Simulation summary

| Crystal | Space group | Theory | Remark | net spin moment [μB/atom] |
|---|---|---|---|---|
| CuAsTe | P2₁/c | rev-vdW-DF2 | - | 0.00 |
| AcCoN₃ | C2/m | r2SCAN | - | 0.00 |
| Hg4ZrCl5 | Amm2 | r2SCAN+rVV10 | - | 0.00 |
| LaSbS3 | Pnma | r2SCAN | - | 0.00 |
| CsBSe2 | P-6 | r2SCAN+rVV10 | - | 0.00 |
| PdBi | Cmcm | r2SCAN | - | 0.00 |
| Rh₂InH₂ | I4/mmm | r2SCAN | - | 0.00 |
| LiZn₂ | Fd-3m | r2SCAN | - | 0.00 |
| Os2PtBe | P4mm | r2SCAN | - | 0.00 |
| Cs₂WO₄ | P-3m1 | r2SCAN | - | 0.00 |
| Cu₂Zr₅Te₁₂ | P-3m1 | PBEsol | - | 0.00 |
| WO₃ | P6₃cm | r2SCAN | - | 0.00 |
| Pt2AlP | Pmn21 | r2SCAN | - | 0.00 |
| NaLa3I4 | P-3m1 | r2SCAN | - | 0.00 |
| Ir₂GeSi | P2₁/c | PBEsol | - | 0.00 |
| YOBr | R-3m | r2SCAN+rVV10 | - | 0.00 |
| SrCaICl₃ | P2₁ | r2SCAN+rVV10 | - | 0.00 |
| Cs2TiI6 | Fm-3m | r2SCAN+rVV10 | - | 0.00 |
| Pd₅CdP | P4/mmm | r2SCAN | - | 0.00 |
| ErPO₄ | I4₁/amd | r2SCAN | 4f moments left out | 0.00 |
| CdGeS₃ | I-42d | r2SCAN | - | 0.00 |
| SrLaPtAs | R3m | r2SCAN+rVV10 | - | 0.00 |
| CaN₂ | C2/c | r2SCAN | - | 0.00 |
| SrGeN | P4/nmm | r2SCAN | - | 0.00 |
| SnTaS₂ | P-6m2 | r2SCAN+rVV10 | - | 0.00 |
| Sr₄Cl₅F₃ | Pm | r2SCAN | - | 0.00 |
| SrAu₄Zn | P-6m2 | r2SCAN+rVV10 | - | 0.00 |
| BaAuGe₃ | I4mm | r2SCAN | - | 0.00 |
| Li2PdNbO2 | P-6m2 | r2SCAN | - | 0.00 |
| CaMgGe₂O₆ | R3 | r2SCAN | - | 0.00 |
| TlPdTe | P213 | r2SCAN | - | 0.00 |
| Os₂AlSi | Fm-3m | r2SCAN | - | 0.00 |